Simulation summary

DFT (PBEsol) gives Mg2Ca3SrSe6 (No. 5) (remark: doubtful: the cell and its end members may not have kept one structure) an energy relative to the composition-weighted average of Ca2MgSe3 and Sr2MgSe3 in their Immm forms of 4.556 meV/atom.